DFT results

compound  system  method  remark  result
bare CoSi₂(111) slab whose topmost trilayer is Si–Co–Si  surface Co atom (bonded to 7 Si, and to C of the adsorbate; 0.3 Å below the adsorbate-free surface's top heavy atom) beside intact adsorbed W(CO)6, adsorbed at a surface density of 0.91 × 10¹⁴ per cm²  r2SCAN ΔSCF on r2SCAN+rVV10 geometries  its lab check passed, but had no case like this; partly dissociated, with a bond stretched by over 18%; its calibration, in a metal, may not carry over; at best metastable, as a reacted form is lower  core-level Co 2p3/2 binding energy (from the Fermi level, calibrated to one measured line) 779.07 eV
Y-substituted wurtzite Al₀.₇₅Sc₀.₂₅N (16.7% cation-site substitution)  unstressed, one Al₂₈Sc₁₂Y₈N₄₈ SQS, +P to −P along the lowest unconstrained path located, 48 f.u. switched  HSE06 on r2SCAN+rVV10 geometries  -  calculated band gap (at the transition state) 3.81 eV
α-cristobalite SiO2(101) with 4.9 single silanols per nm²  band of the Si-O stretch of OH bonded to Si (mixed with the bend of OH bonded to Si; motion of the slab's own bonds; 4 modes per cell) at the reacting site before the step O-H* + GaMe3 → O-GaMe2* + CH4, 1.6 nm² cell  r2SCAN+rVV10  -  mean length of the stretching bonds 1.630 Å; Cartesian force constant between the bond's two atoms (along the bond) 26.4 eV/Å²; share of the named motion in the band 50 %
unsupported 12-cation-layer (001) slab cleaved from ferroelectric o-HfO₂ (Pca21)  polar axis along c, clean surfaces, labeled by the as-cut polarization  r2SCAN+rVV10  not checked against measurements; the film left that phase as it relaxed, and what it became depends on the search; the phase may yet survive in DFT; a lower form may have been missed; the k-mesh can miss a band edge  ionisation energy (polarization's positive face) 7.47 eV; ionisation energy (polarization's negative face) 7.46 eV; electron affinity (polarization's positive face) 3.26 eV; electron affinity (polarization's negative face) 3.25 eV; calculated band gap (counting any surface states) 4.21 eV